Li3Lu2Cl9 in P1
functional: HSE06
calculated band gap: 6.4 eV

NiVO3 in P-1, u: 9.0, double counting: following, kelvin: 600
functional: PBEsol+DMFT at 600 K with U = 9 eV, paramagnetic
paramagnet's gap by DMFT: 0.4 eV
paramagnet's largest lasting local moment along one axis by DMFT: 1.9 μB
largest instantaneous local moment along one axis by DMFT: 1.90 μB

Cs6PtSeI2 in P4mm
functional: HSE06
calculated band gap: 2.2 eV

CsCdSb in Cmcm
functional: HSEsol
calculated band gap: 0.0 eV